Computed values

compound	symmetry	system	theory	remark	result
4H-carborundum	P63mc, no. 186	Si-site Nb (Nb(Si)), lowest formation energy configuration for each q	DD-r2SCAN	not checked against measurements	relaxation volume for q = -1, EF at the VBM 10.0 Å3; relaxation volume for q = -1, EF at the CBM 9.5 Å3; strain derivative of the defect formation energy, dE_f/dε, for biaxial tension in the (001) plane, q = -1, EF at the VBM -319 meV/%; ∂E_form/∂ε for [100] uniaxial loading with free lateral relaxation, tensile strain positive, charge -1, Fermi energy at the VBM -127 meV/%
α-aluminum(III) oxide	R-3c, no. 167	complex of Al-site Mg and Al-site Ca (Mg(Al)–Ca(Al)), lowest formation energy configuration for each q	hybrid DFT (HSE06)	not checked against measurements	relaxation volume ΔV_rel of the 0 charge state 18.2 Å3; rate of change of formation energy with (001) in-plane biaxial tensile strain at charge 0 -482 meV/%; strain derivative of the defect formation energy for uniaxial stress along [100] (tensile strain positive), charge state 0, minimum over defect orientations -228 meV/%; rate of change of the formation energy with uniaxial-stress tensile strain along [100], q = 0, highest value over orientations -120 meV/%
monoclinic HfO2	P21/c	In on Hf's site next to Nb on Hf's site, in its lowest form at each charge	DFT (r2SCAN)	not checked against measurements	relaxation volume ΔV_rel of the 0 charge state 0.1 Å3; rate of change of formation energy with (001) in-plane biaxial tensile strain at charge 0 29 meV/%; strain derivative of the defect formation energy under uniaxial tension along [100], charge state 0 6 meV/%
quartz (silicon(IV) oxide)	P3221, no. 154	complex of Si-site Al and Si-site Al (Al(Si)–Al(Si)), lowest formation energy configuration for each q	DFT (r2SCAN)	not checked against measurements	relaxation volume for q = -1, EF at the VBM 17.8 Å3; relaxation volume for q = -1, EF at the CBM 2.9 Å3
elemental silicon (Si)	-	complex of interstitial H and a substitutional Pd impurity (H(i)–Pd(Si)), lowest formation energy configuration for each q	hybrid DFT (HSE06)	the spin is unsure	relaxation volume for q = -1, EF at the VBM -0.2 Å3; relaxation volume for q = -1, EF at the CBM 2.6 Å3; minimum dE_f/dε over defect orientations for biaxial tensile strain in the (001) plane, q = -1, EF at the VBM -53 meV/%; max. slope of formation energy vs. (001) biaxial tensile strain across orientational variants of the defect, q = -1, EF = VBM 42 meV/%; rate of change of the formation energy with uniaxial-stress tensile strain along [110], q = -1, Fermi energy at the valence band edge, lowest value over orientations -68 meV/%; max ∂E_form/∂ε for [110] uniaxial stress, tension positive, maximum taken over orientations, charge state q = -1, εF = VBM 84 meV/%